We ran PBE+D3(BJ) on AgInOTe (space group P3m1, trigonal) and found that its density of states within about 0.2 eV of the Fermi level is 0.429 states/eV per atom and its mean Fermi velocity is 4.636 10⁵ m/s.